First-principles data

| Crystal | Symmetry | Case | Functional | Remark | Result |
|---|---|---|---|---|---|
| rhombohedral Fe3Co5 | R-3m | - | r²SCAN + spin-orbit coupling | - | magnetic anisotropy constant -0.59 MJ/m³; magnetic anisotropy energy -0.041 meV per magnetic atom |
| amorphous Si40N40O20 | - | C atom occupying a N site (C_N), mean over sites | HSE06 hybrid DFT | this method missed its lab check in oxides; a learned potential made the glass; only 2 of 6 sites gave a value | vertical level above valence band (charge +1 to 0) 3.58 eV; vertical level below conduction band (charge +1 to 0) 1.34 eV; vertical level above valence band (charge 0 to +1) 0.20 eV; vertical level below conduction band (charge 0 to +1) 4.46 eV |
| CaMnIrP2 | I-4m2 | - | r2SCAN meta-GGA | - | field gradient's asymmetry (Mn) 0.19 |
| trigonal ordered Mg0.125Cd0.875O | P3m1 | holes | HSE06 + spin-orbit coupling | - | Seebeck coefficient at 600 K (doping 1e+18 per cm³) 734 μV/K; Seebeck coefficient at 600 K (doping 1e+19 per cm³) 535 μV/K; Seebeck coefficient at 600 K (doping 1e+20 per cm³) 339 μV/K; Seebeck coefficient at 600 K (doping 1e+21 per cm³) 157 μV/K |
| monoclinic K2Hg2PtCl8 | C2/m | - | r²SCAN+rVV10 | - | field gradient Vzz (Hg) -49.8 ×10²¹ V/m²; field gradient's asymmetry (Hg) 0.34 |
| monoclinic NaCuCl4 | P21/c | - | r²SCAN+rVV10 shifted to the HSE06 gap | - | direct absorption at 589 nm 27 per μm |
| BaPtIn2Sn | I4mm | - | r2SCAN meta-GGA | - | field gradient Vzz (Pt) -4.06 ×10²¹ V/m²; field gradient's asymmetry (Pt) 0.00 |
| trigonal zinc monoxide | P3m1 | - | r²SCAN + spin-orbit coupling | The undoped crystal's own electrons and holes change the coefficient by 10 μV/K or more up to 10¹⁸ per cm³ at 900 K, and the second set's often at heavier doping and lower temperature too. Those values hang on the gap, and on giving electrons and holes the same relaxation time. r2SCAN usually makes a gap too narrow. HSE06 gives these bands a gap of 2.44 eV | undoped Seebeck coefficient with scattering by density of states (600 K) -936 μV/K |
| cubic zirconium tungstate | P213 | Nb atom occupying a Zr lattice site (Nb_Zr), in the growth that favours it most | r²SCAN with HSE06 band edges | - | formation energy with Fermi level at valence band top (charge +1) -2.96 eV; formation energy with Fermi level at valence band top (charge 0) 0.93 eV; formation energy with Fermi level at valence band top (charge -1) 5.53 eV; formation energy with Fermi level at valence band top (charge -2) 10.64 eV |
| NiCo2SiO4 | Cm | - | r²SCAN+U | - | rms displacement along one axis at 0 K (Ni) 0.046 Å; rms displacement along one axis at 0 K (Co) 0.045 Å; rms displacement along one axis at 0 K (Si) 0.042 Å; rms displacement along one axis at 0 K (O) 0.056 Å |
| HfMo2 (110) deposited on BiAlO3 (11-20) | - | - | r²SCAN+rVV10 with HSE06 band edges | this method failed a lab check: a barrier's change between two metals on one substrate | electron barrier 0.51 eV |
| BaBi2B4O10 | P21/c | Ba on Bi's site, site 4e at 0.27 0.65 0.63, in the growth that favours it most | r²SCAN with HSE06 band edges | further charges may be stable | formation energy with Fermi level in mid gap 0.25 eV |
| La2Y3N4 | C2/m | - | r2SCAN meta-GGA | - | formation energy -1.56 eV/atom |
| TiRhAu | Cmcm | - | r2SCAN meta-GGA | - | field gradient's asymmetry (Ti) 0.38 |
| tetragonal Y2ZrPt2 | P4/mbm | - | r2SCAN meta-GGA | - | field gradient Vzz (Pt) 30.3 ×10²¹ V/m²; field gradient's asymmetry (Pt) 0.57 |
| trigonal TaCr3Ga2C2 | P3m1 | - | r2SCAN meta-GGA | - | Curie temperature 386 K; mean field temperature 895 K; Curie Weiss temperature -207 K; magnon bandwidth 473 meV |
| monoclinic TaV6Mo2 | C2/m | - | r2SCAN meta-GGA | - | universal anisotropy index 1.3 |
| amorphous Al0.6Nb0.4O1.9 on 4H-SiC | - | - | r2SCAN meta-GGA | a learned potential made the glass | insulator density 3.545 g/cm³; insulator's optical permittivity 3.342 |
| tetragonal Co2NiCuN | P4/mmm | - | r²SCAN + spin-orbit coupling | - | orbital moments (spins along c, Co) 0.023 μB; orbital moments (spins along a, Ni) 0.005 μB |
| cubic Na4Al3Si3O12 | P-43n | - | HSE06 hybrid DFT | - | calculated least direct gap 1.09 eV |
| cubic Cu2MoO4 | Fd-3m | - | GW (G0W0@r²SCAN) | - | calculated band gap 1.39 eV |
| monoclinic CsHgN | C2/m | - | r²SCAN+rVV10 | - | volume 32.8 Å³/atom |
| trigonal SrAu2Te2 | P-3m1 | - | r²SCAN+rVV10 | - | field gradient Vzz (Au) 33.1 ×10²¹ V/m²; field gradient's asymmetry (Au) 0.00 |
| orthorhombic IrAu2Zn3 | Cmmm | 193Ir Mössbauer spectrum | r2SCAN meta-GGA | - | quadrupole splitting (Ir) 2.12 mm/s; field gradient Vzz (Ir) 13.8 ×10²¹ V/m²; field gradient's asymmetry (Ir) 0.10 |